DFT results

According to DFT (PBEsol), ordered MgS$_{0.25}$Te$_{0.75}$ [Cm] ((001) in-plane biaxial strain of -1%) has a strain energy per atom of 0.881 meV/atom and a mean in-plane stress (negative in compression) of -0.469 GPa. Experimentally, unstrained SrTiO3 (Pm-3m) has an electronic permittivity of 6.1 (refractive index squared) and a refractive index of 2.4028 (at 600 nm). At the DFT (PBEsol) level, SrTiO$_3$ [P2$_1$/m] (uniaxial strain ε = -1.5% along [001]) shows a frequency of the lowest Γ-point optical mode (negative values denote imaginary frequencies) of 61.63 cm-1, a mean high-frequency relative permittivity of 3.610 and a n$_{avg}$ (long-wavelength limit, mean over directions) of 1.900. According to DFT (PBEsol), HfZrInN [P-3m1] has a frequency of the lowest Γ-point optical mode (negative values denote imaginary frequencies) of 57.87 cm-1, an ab-plane electron-phonon resistivity at 300 K of 27.31 μΩ·cm, a phonon resistivity ρ$_{ph}$ parallel to c at T = 300 K of 36.12 μΩ·cm, an electron-phonon coupling constant λ of 0.416 and a conduction-electron mean free path at 300 K of 7.428 nm. At the hybrid DFT (HSE06) level, La$_2$CrMoO$_8$ [C2] (uniaxial [001] strain of +3%, laterally clamped) shows a magnetization M of 0.2 μB per atom. At the DFT (r2SCAN) level, Li$_5$InO$_4$ [C2/m] shows a mean high-frequency relative permittivity of 3.236 and a n$_{avg}$ (long-wavelength limit, mean over directions) of 1.799. At the hybrid DFT (HSE06) level, GaAl$_4$P$_2$As$_3$ [I$\bar{4}$m2] (uniaxial [110] strain of +1.5%, laterally clamped) shows a calculated VBM–CBM gap of 2.1 eV. According to DFT (r2SCAN), Cu$_3$BiTe$_4$ [I4/mmm] has an enthalpy of formation of 0.1 eV per atom. According to DFT (r2SCAN), K$_3$InCl$_6$ [R$\bar{3}$] has an enthalpy of formation of -1.9 eV per atom.